Relaxed structures from a DFT study of these cases:
- a Si dangling bond (backed by two O and one Si) with added CH3 near the interface of SiO2 on Si(110)
- a Si dangling bond (backed by two O and one Si) near the interface of SiO2 on Si(110)

They can include metastable forms and reference structures, such as a clean host or a free molecule. Learned potentials proposed many of the starting structures, and made any amorphous part.

A periodic cell (CH8O73Si152), relaxed in r2SCAN:
234
Lattice="10.8886 0 0 0 11.5491 0 -0.1241 0.8352 31.0585" pbc="T T T"
Si 1.5 4.082 0.534
Si 1.5 0.304 0.609
Si 7.921 2.142 0.634
Si 7.948 6.071 0.65
Si 1.428 7.885 0.646
Si 2.847 6.023 0.696
Si 2.72 9.854 0.693
Si 6.614 0.199 0.838
Si 2.895 2.194 0.769
Si 6.674 8.026 0.845
Si 8.059 9.92 0.807
Si 6.67 4.118 0.852
Si 9.5 2.187 2.433
Si 0.019 4.106 2.433
Si 9.517 6.035 2.449
Si 0.011 0.287 2.487
Si -0.005 7.951 2.537
Si 9.537 9.898 2.617
Si 4.063 6.037 2.705
Si 3.987 9.876 2.685
Si 5.338 0.243 2.767
Si 4.047 2.202 2.787
Si 5.394 4.114 2.781
Si 5.378 7.989 2.769
Si 8.184 2.191 4.446
Si 1.296 0.277 4.499
Si 1.288 4.123 4.467
Si 8.19 6.04 4.454
Si 1.299 7.961 4.52
Si 6.818 0.266 4.572
Si 2.635 2.202 4.615
Si 6.838 4.118 4.59
Si 2.654 6.041 4.561
Si 6.829 7.968 4.591
Si 2.637 9.893 4.574
Si 8.183 9.896 4.553
Si -0.027 0.275 6.448
Si 9.506 2.196 6.41
Si 10.855 4.127 6.417
Si 9.503 6.052 6.421
Si 5.431 0.277 6.474
Si 4.064 2.204 6.485
Si 5.44 4.124 6.483
Si 4.065 6.044 6.456
Si -0.027 7.97 6.462
Si 5.432 7.971 6.486
Si 4.062 9.899 6.462
Si 9.514 9.898 6.482
Si 8.149 2.203 8.345
Si 1.348 4.13 8.342
Si 1.357 0.279 8.367
Si 6.787 0.279 8.393
Si 2.713 2.207 8.399
Si 6.791 4.128 8.401
Si 2.717 6.051 8.382
Si 8.145 6.058 8.354
Si 1.358 7.976 8.377
Si 6.783 7.979 8.412
Si 2.719 9.902 8.398
Si 8.145 9.902 8.392
Si -0.004 0.28 10.294
Si 5.434 0.283 10.315
Si 4.074 2.209 10.318
Si 9.522 2.206 10.264
Si -0.011 4.138 10.265
Si 5.437 4.134 10.321
Si 4.081 6.06 10.304
Si 9.519 6.065 10.271
Si 0.003 7.983 10.306
Si 5.438 7.986 10.344
Si 4.077 9.906 10.332
Si 9.527 9.903 10.297
Si 2.704 2.212 12.225
Si 8.164 2.209 12.191
Si 6.81 4.141 12.23
Si 1.359 4.15 12.185
Si 2.728 6.068 12.221
Si 8.167 6.071 12.202
Si 1.365 7.99 12.242
Si 8.178 9.909 12.221
Si 1.357 11.828 12.226
Si 6.81 11.825 12.221
Si 6.804 7.998 12.271
Si 2.727 9.914 12.267
Si 4.097 2.2 14.117
Si 9.565 2.216 14.078
Si 5.44 4.131 14.147
Si 0.005 4.15 14.101
Si 4.107 6.086 14.133
Si 9.53 6.084 14.117
Si 9.533 9.904 14.145
Si 5.45 11.841 14.141
Si 0.016 7.995 14.177
Si 5.443 8.01 14.213
Si 4.066 9.923 14.224
Si 0.008 11.831 14.155
Si 1.481 4.127 15.932
Si 8.275 2.23 16.012
Si 6.835 4.115 16.039
Si 2.733 6.089 16.027
Si 8.114 6.078 15.995
Si 8.117 9.916 16.022
Si 6.868 11.892 16.015
Si 2.793 2.187 16.054
Si 1.348 11.867 16.103
Si 1.324 7.996 16.153
Si 6.732 8.008 16.2
Si 2.703 9.925 16.185
Si 0.2 4.191 17.832
Si 9.541 5.953 17.822
Si 9.67 2.333 17.939
Si 9.427 9.973 17.937
Si 5.557 11.874 17.939
Si 4.167 2.218 17.975
Si 5.5 4.144 17.98
Si 4.062 6.007 17.954
Si 10.71 7.984 18.008
Si -0.015 11.811 18.048
Si 4.1 10.079 18.122
Si 5.296 7.974 18.174
O 8.631 2.782 19.147
O 8.633 5.535 19.146
H 3.293 2.201 19.186
O 1.058 4.293 19.251
O 3.162 5.897 19.327
O 8.473 10.101 19.284
O 6.442 11.783 19.332
O 6.402 4.156 19.37
O 0.899 11.524 19.394
O 3.394 10.67 19.515
O 6.059 7.66 19.625
Si 7.981 4.159 19.713
Si 1.939 5.289 20.179
Si 0.532 7.994 20.235
Si 7.411 10.859 20.232
Si 1.97 10.702 20.296
O 1.664 9.132 20.486
O 1.055 6.525 20.719
H 9.105 7.997 21.084
Si 6.054 8.207 21.142
O 6.631 9.719 21.079
O 8.273 4.149 21.277
C 10.042 8.488 21.331
H 9.893 9.566 21.311
O 8.112 11.844 21.31
O 2.479 4.465 21.446
O 4.569 8.279 21.798
O 1.915 11.405 21.752
O 6.893 7.224 22.146
O 4.929 3.946 22.344
H 10.355 8.192 22.332
O 3.081 2.055 22.364
Si 3.337 3.648 22.512
O 6.599 1.991 22.741
Si 7.688 0.808 22.787
Si 8.693 4.589 22.753
Si 2.06 0.947 22.943
O 9.1 6.157 22.873
O 9.942 3.707 23.249
O 0.678 1.659 23.405
Si 6.057 3.372 23.369
Si 7.993 7.252 23.357
Si 4.358 8.356 23.405
O 9.012 1.253 23.574
O 7.335 4.332 23.615
O 8.301 8.843 23.568
O 6.977 11.166 23.58
O 3.078 9.252 23.77
Si 10.191 2.276 23.969
O 2.909 4.016 24.039
O 4.077 6.864 23.991
O 5.696 8.982 24.087
H 0.232 9.729 24.072
Si 7.122 9.732 24.265
O 2.629 11.742 24.261
O 5.309 3.212 24.807
Si 2.32 10.24 24.807
O 7.709 6.792 24.9
O 0.73 9.936 24.864
Si 3.873 3.767 25.329
Si 3.568 6.673 25.525
O 10.118 2.511 25.577
O 1.964 6.909 25.619
O 7.49 9.971 25.816
O 10.227 7.103 25.885
O 9.016 4.837 26.131
O 3.993 5.207 26.067
Si 8.756 6.433 26.093
O 3.238 2.659 26.299
O 2.844 10.025 26.324
H 6.507 0.723 26.364
O 4.313 7.824 26.372
Si 9.443 3.405 26.749
Si 0.75 7.022 26.678
Si 6.677 10.91 26.87
Si 4.011 9.23 27.114
O 5.256 10.225 27.119
O 8.114 2.751 27.418
O 8.124 7.016 27.456
O 1.355 1.292 27.571
O 0.958 8.291 27.645
Si 2.627 2.269 27.73
O 0.83 5.752 27.66
O 10.456 3.564 28.005
O 7.45 10.922 28.287
O 9.852 12.026 28.353
O 2.157 3.626 28.486
O 9.648 9.424 28.507
O 3.714 1.473 28.632
Si 0.772 4.459 28.599
O 7.371 4.92 28.716
O 3.766 8.798 28.66
Si 0.531 12.105 28.746
Si 7.438 3.321 28.778
Si 7.395 6.519 28.799
Si 0.328 9.162 28.831
O 5.912 2.816 28.856
O 5.881 7.1 28.868
O 1.093 10.592 28.905
Si 8.917 10.815 28.902
Si 4.728 7.937 29.647
Si 4.783 2.044 29.7
O 8.289 2.88 30.099
O 8.275 6.96 30.099
O 0.674 1.315 30.173
O 0.543 4.859 30.152
O 0.468 8.483 30.292
O 3.769 6.924 30.469
O 8.865 10.89 30.512
O 5.5 0.879 30.562
O 5.489 8.964 30.637
H 3.537 10.696 30.609
O 3.99 3.035 30.704
H 5.593 5.01 30.775

A periodic cell (CH8O73Si152), relaxed in r2SCAN:
234
Lattice="10.8886 0 0 0 11.5491 0 -0.1241 0.8352 31.0585" pbc="T T T"
Si 1.502 4.079 0.537
Si 1.496 0.304 0.604
Si 7.92 2.146 0.623
Si 7.947 6.073 0.646
Si 1.426 7.885 0.648
Si 2.848 6.024 0.685
Si 2.717 9.855 0.688
Si 6.615 0.202 0.831
Si 2.896 2.191 0.764
Si 6.668 4.12 0.846
Si 6.672 8.027 0.843
Si 8.058 9.92 0.803
Si 9.498 2.189 2.426
Si 0.018 4.107 2.433
Si 9.515 6.036 2.446
Si 0.009 0.288 2.483
Si -0.007 7.952 2.537
Si 9.536 9.899 2.612
Si 4.062 6.036 2.697
Si 3.986 9.877 2.679
Si 5.339 0.243 2.76
Si 4.047 2.2 2.783
Si 5.393 4.114 2.776
Si 5.376 7.989 2.765
Si 8.183 2.191 4.44
Si 1.294 0.277 4.495
Si 1.287 4.124 4.465
Si 8.187 6.04 4.451
Si 1.298 7.962 4.518
Si 8.181 9.896 4.548
Si 6.817 0.266 4.567
Si 2.635 2.202 4.611
Si 6.835 4.118 4.586
Si 2.652 6.041 4.555
Si 6.827 7.968 4.587
Si 2.636 9.894 4.569
Si 10.86 0.275 6.444
Si 9.504 2.196 6.405
Si 10.853 4.127 6.415
Si 9.501 6.052 6.418
Si 5.429 0.277 6.469
Si 4.062 2.204 6.481
Si 5.438 4.123 6.479
Si 4.063 6.044 6.452
Si 5.429 7.971 6.482
Si 10.86 7.969 6.459
Si 4.06 9.899 6.458
Si 9.512 9.898 6.478
Si 8.146 2.203 8.341
Si 1.346 4.129 8.339
Si 1.354 0.278 8.364
Si 6.784 0.279 8.389
Si 2.71 2.207 8.396
Si 6.789 4.128 8.397
Si 2.715 6.051 8.377
Si 8.142 6.057 8.351
Si 1.356 7.975 8.374
Si 6.781 7.979 8.409
Si 2.716 9.902 8.393
Si 8.143 9.902 8.388
Si -0.008 0.28 10.29
Si 5.431 0.283 10.311
Si 4.071 2.209 10.314
Si 9.518 2.205 10.261
Si -0.014 4.137 10.263
Si 5.434 4.133 10.317
Si 4.078 6.059 10.3
Si 9.516 6.064 10.268
Si 0 7.982 10.304
Si 5.435 7.985 10.34
Si 4.073 9.906 10.327
Si 9.524 9.903 10.293
Si 2.701 2.212 12.221
Si 8.16 2.208 12.187
Si 1.356 4.149 12.183
Si 6.806 4.14 12.227
Si 2.724 6.067 12.217
Si 8.163 6.07 12.199
Si 1.362 7.989 12.24
Si 8.175 9.908 12.217
Si 1.353 11.827 12.222
Si 6.806 11.824 12.218
Si 6.801 7.997 12.268
Si 2.724 9.913 12.262
Si 4.093 2.199 14.114
Si 9.561 2.216 14.074
Si 0.002 4.15 14.099
Si 5.436 4.13 14.145
Si 4.102 6.085 14.131
Si 9.525 6.083 14.114
Si 9.529 9.903 14.141
Si 5.446 11.841 14.138
Si 0.012 7.994 14.174
Si 5.439 8.009 14.21
Si 4.062 9.922 14.22
Si 0.003 11.831 14.151
Si 1.476 4.127 15.931
Si 8.272 2.231 16.01
Si 6.831 4.115 16.037
Si 2.728 6.089 16.024
Si 8.111 6.077 15.993
Si 8.113 9.915 16.017
Si 6.866 11.892 16.012
Si 2.786 2.187 16.05
Si 1.342 11.866 16.1
Si 1.316 7.994 16.153
Si 6.728 8.007 16.196
Si 2.696 9.923 16.178
Si 0.196 4.192 17.834
Si 9.537 5.954 17.822
Si 9.667 2.332 17.938
Si 9.419 9.972 17.934
Si 5.55 11.873 17.934
Si 4.16 2.216 17.971
Si 5.493 4.143 17.978
Si 4.056 6.007 17.952
Si 10.706 7.984 18.013
Si -0.021 11.809 18.046
Si 4.095 10.076 18.11
Si 5.292 7.973 18.169
O 8.624 2.78 19.143
O 8.626 5.533 19.144
H 3.287 2.198 19.181
O 1.053 4.298 19.253
O 3.154 5.902 19.325
O 8.456 10.104 19.274
O 6.427 11.782 19.331
O 6.395 4.153 19.368
O 0.896 11.521 19.388
O 3.391 10.668 19.501
O 6.049 7.661 19.623
Si 7.975 4.157 19.71
Si 1.933 5.295 20.181
Si 0.527 8.001 20.244
Si 7.4 10.86 20.229
Si 1.971 10.703 20.291
O 1.666 9.133 20.482
O 1.049 6.53 20.723
H 9.102 8.002 21.083
Si 6.044 8.208 21.14
O 6.624 9.719 21.08
O 8.267 4.145 21.275
C 10.033 8.507 21.326
H 9.879 9.583 21.282
O 8.1 11.848 21.303
O 2.478 4.472 21.446
O 1.937 11.421 21.734
O 4.559 8.28 21.797
O 6.881 7.222 22.145
O 4.927 3.959 22.348
H 10.348 8.256 22.338
O 3.084 2.064 22.372
Si 3.335 3.656 22.514
O 6.589 1.994 22.738
Si 8.691 4.59 22.748
Si 7.683 0.814 22.782
Si 2.058 0.95 22.936
O 9.096 6.16 22.861
O 9.945 3.717 23.248
Si 7.99 7.253 23.346
O 0.68 1.673 23.392
Si 6.055 3.376 23.369
Si 4.348 8.358 23.403
O 9.004 1.272 23.565
O 7.337 4.332 23.616
O 8.29 8.842 23.564
O 6.975 11.172 23.58
O 3.063 9.24 23.779
Si 10.192 2.28 23.958
O 2.907 4.028 24.042
O 4.074 6.865 23.992
O 5.686 8.99 24.081
Si 7.115 9.735 24.256
O 2.63 11.75 24.257
O 0.691 10.108 24.681
O 5.307 3.217 24.808
Si 2.299 10.253 24.789
O 7.723 6.792 24.896
H 0.226 9.295 24.89
Si 3.871 3.771 25.329
Si 3.575 6.676 25.527
O 10.121 2.514 25.569
O 1.967 6.915 25.636
O 7.482 9.965 25.811
O 10.244 7.135 25.886
O 9.056 4.854 26.134
O 3.991 5.21 26.074
Si 8.769 6.444 26.089
O 3.233 2.663 26.299
O 2.81 9.997 26.31
H 6.531 0.734 26.358
O 4.322 7.827 26.372
Si 9.449 3.406 26.742
Si 0.758 7.003 26.703
Si 6.671 10.915 26.857
Si 4.005 9.239 27.098
O 5.231 10.259 27.081
O 8.108 2.768 27.402
O 8.138 7.023 27.453
O 1.353 1.286 27.569
Si 2.625 2.262 27.727
O 0.819 5.735 27.674
O 0.953 8.287 27.652
O 10.454 3.545 28.007
O 7.437 10.906 28.281
O 9.842 12.021 28.344
O 2.154 3.615 28.493
O 9.643 9.421 28.496
O 3.715 1.467 28.626
Si 0.765 4.436 28.611
O 3.774 8.815 28.648
O 7.362 4.929 28.705
Si 0.521 12.104 28.743
O 5.908 2.819 28.845
Si 7.432 3.33 28.766
Si 7.397 6.527 28.792
Si 0.319 9.161 28.839
O 5.885 7.115 28.858
O 1.083 10.591 28.904
Si 8.906 10.81 28.894
Si 4.729 7.948 29.637
Si 4.784 2.043 29.693
O 8.284 2.888 30.085
O 8.276 6.962 30.095
O 0.663 1.314 30.169
O 0.534 4.844 30.159
O 0.457 8.482 30.297
O 3.764 6.933 30.453
O 8.859 10.884 30.503
O 5.505 0.879 30.552
O 5.487 8.97 30.635
H 3.532 10.697 30.603
O 3.991 3.031 30.699
H 5.59 5.015 30.768

A periodic cell (CH8O73Si152), relaxed in HSE06:
234
Lattice="10.8886 0 0 0 11.5491 0 -0.1241 0.8352 31.0585" pbc="T T T"
Si 1.501 0.301 0.64
Si 1.507 4.078 0.553
Si 7.921 2.152 0.654
Si 2.85 6.027 0.701
Si 7.946 6.076 0.666
Si 1.429 7.886 0.678
Si 2.721 9.854 0.728
Si 2.899 2.191 0.792
Si 8.047 9.923 0.823
Si 6.612 0.21 0.856
Si 6.668 4.125 0.875
Si 6.668 8.027 0.867
Si 0.019 4.11 2.447
Si 0.008 0.29 2.508
Si 9.5 2.192 2.451
Si 9.515 6.037 2.464
Si -0.01 7.953 2.557
Si 9.536 9.902 2.626
Si 4.063 6.036 2.714
Si 3.99 9.878 2.711
Si 5.339 0.245 2.785
Si 4.052 2.204 2.805
Si 5.395 4.117 2.802
Si 5.374 7.989 2.788
Si 1.295 0.279 4.512
Si 8.184 2.194 4.459
Si 1.287 4.126 4.477
Si 8.189 6.042 4.466
Si 1.298 7.963 4.533
Si 6.822 0.268 4.584
Si 2.633 2.205 4.626
Si 6.839 4.121 4.606
Si 2.651 6.043 4.568
Si 6.83 7.969 4.603
Si 2.635 9.895 4.592
Si 8.183 9.897 4.561
Si 9.507 2.198 6.418
Si 10.854 4.129 6.424
Si 9.504 6.054 6.428
Si 5.429 0.279 6.48
Si 10.86 0.277 6.456
Si 4.064 2.206 6.49
Si 5.438 4.126 6.491
Si 4.065 6.046 6.46
Si 5.43 7.972 6.493
Si 10.861 7.971 6.471
Si 4.063 9.9 6.471
Si 9.514 9.899 6.487
Si 8.147 2.205 8.347
Si 1.349 4.131 8.343
Si 1.357 0.28 8.369
Si 6.787 0.281 8.395
Si 2.711 2.208 8.4
Si 6.791 4.13 8.403
Si 2.716 6.053 8.382
Si 8.143 6.059 8.355
Si 1.359 7.977 8.379
Si 6.783 7.98 8.415
Si 2.718 9.904 8.401
Si 8.143 9.903 8.393
Si -0.007 0.281 10.29
Si 5.432 0.285 10.312
Si 4.074 2.21 10.314
Si 9.522 2.207 10.261
Si -0.013 4.139 10.263
Si 5.434 4.135 10.318
Si 4.081 6.061 10.301
Si 9.519 6.066 10.267
Si 0.001 7.984 10.304
Si 5.437 7.987 10.343
Si 4.077 9.908 10.329
Si 9.527 9.904 10.294
Si 2.701 2.213 12.214
Si 8.161 2.21 12.182
Si 6.809 4.143 12.221
Si 1.359 4.152 12.178
Si 2.725 6.069 12.213
Si 8.166 6.072 12.194
Si 1.365 7.992 12.235
Si 8.177 9.909 12.214
Si 1.357 11.827 12.216
Si 6.811 11.826 12.214
Si 6.805 7.999 12.266
Si 2.726 9.914 12.258
Si 4.097 2.201 14.099
Si 9.566 2.217 14.063
Si 5.436 4.133 14.13
Si 0.004 4.152 14.091
Si 4.106 6.088 14.121
Si 9.53 6.086 14.104
Si 9.532 9.903 14.135
Si 0.005 11.831 14.14
Si 5.448 11.841 14.128
Si 0.015 7.996 14.166
Si 5.442 8.011 14.203
Si 4.066 9.922 14.21
Si 1.485 4.128 15.915
Si 2.793 2.187 16.032
Si 8.274 2.232 15.993
Si 6.839 4.116 16.011
Si 2.731 6.092 16.013
Si 8.112 6.081 15.975
Si 8.112 9.916 16.008
Si 6.868 11.892 15.997
Si 1.317 7.995 16.141
Si 1.35 11.868 16.079
Si 6.729 8.007 16.19
Si 2.696 9.923 16.16
Si 0.204 4.197 17.814
Si 9.54 5.953 17.799
Si 4.172 2.215 17.946
Si 9.676 2.338 17.913
Si 5.506 4.137 17.947
Si 4.066 5.997 17.936
Si 9.424 9.981 17.921
Si 5.551 11.867 17.917
Si 10.7 7.987 17.995
Si -0.014 11.817 18.019
Si 4.089 10.077 18.094
Si 5.286 7.973 18.161
O 8.646 2.78 19.125
O 8.635 5.526 19.118
H 3.3 2.208 19.155
O 1.053 4.302 19.234
O 6.411 4.143 19.331
O 3.175 5.865 19.308
O 8.48 10.13 19.269
O 6.428 11.769 19.31
O 0.897 11.544 19.363
O 3.378 10.673 19.477
O 6.035 7.666 19.617
Si 7.986 4.152 19.686
Si 1.942 5.289 20.162
Si 0.529 8.001 20.223
Si 7.404 10.864 20.216
Si 1.96 10.717 20.267
O 1.648 9.151 20.447
O 1.076 6.539 20.687
H 9.119 7.952 21.073
Si 6.054 8.208 21.135
O 6.637 9.713 21.057
O 8.265 4.145 21.251
C 10.037 8.475 21.319
H 9.865 9.547 21.281
O 8.081 11.856 21.299
O 2.464 4.474 21.441
O 1.915 11.422 21.716
O 4.578 8.28 21.806
O 6.896 7.226 22.136
O 4.902 3.93 22.339
H 10.362 8.221 22.326
O 3.037 2.064 22.357
Si 3.309 3.648 22.507
Si 8.671 4.577 22.73
Si 7.665 0.8 22.782
O 6.571 1.978 22.752
Si 2.025 0.943 22.924
O 9.088 6.14 22.855
O 9.909 3.691 23.241
Si 7.998 7.244 23.343
O 0.646 1.653 23.393
Si 6.032 3.365 23.361
Si 4.365 8.355 23.409
O 8.978 1.25 23.578
O 7.307 4.332 23.583
O 8.304 8.83 23.561
O 6.961 11.147 23.562
O 3.096 9.257 23.78
Si 10.163 2.264 23.962
O 2.894 4.018 24.037
O 4.056 6.87 23.997
O 5.71 8.957 24.091
O 2.615 11.751 24.241
Si 7.129 9.72 24.251
O 0.714 10.081 24.684
O 5.293 3.219 24.803
Si 2.317 10.255 24.786
O 7.742 6.787 24.896
H 0.265 9.262 24.887
Si 3.857 3.769 25.324
Si 3.563 6.677 25.531
O 10.095 2.512 25.571
O 1.959 6.917 25.655
O 7.506 9.971 25.797
O 10.244 7.126 25.922
O 9.046 4.852 26.149
O 3.978 5.208 26.062
Si 8.768 6.441 26.104
O 3.224 2.667 26.301
O 2.838 10.006 26.304
H 6.547 0.731 26.353
O 4.314 7.819 26.379
Si 0.76 7.006 26.73
Si 9.448 3.409 26.754
Si 6.694 10.912 26.846
Si 4.024 9.24 27.096
O 5.259 10.246 27.063
O 8.12 2.775 27.44
O 8.124 7.016 27.464
O 1.369 1.283 27.607
Si 2.636 2.269 27.738
O 0.834 5.748 27.708
O 0.956 8.292 27.674
O 10.472 3.556 28.001
O 7.462 10.901 28.265
O 9.861 12.016 28.381
O 2.164 3.621 28.496
O 9.658 9.422 28.53
O 3.739 1.489 28.63
Si 0.777 4.439 28.623
O 3.803 8.83 28.65
O 7.368 4.934 28.736
Si 7.445 3.339 28.802
Si 7.396 6.53 28.813
Si 0.538 12.1 28.776
O 5.924 2.83 28.887
O 5.885 7.111 28.882
Si 0.332 9.163 28.865
O 1.098 10.588 28.932
Si 8.914 10.809 28.911
Si 4.79 2.055 29.716
Si 4.733 7.955 29.651
O 8.293 2.905 30.123
O 8.269 6.967 30.116
O 0.679 1.301 30.204
O 0.549 4.829 30.174
O 0.473 8.489 30.322
O 3.753 6.954 30.463
O 8.829 10.883 30.515
O 5.502 0.893 30.581
H 3.537 10.696 30.645
O 3.983 3.031 30.719
O 5.49 8.963 30.657
H 5.587 5.015 30.802
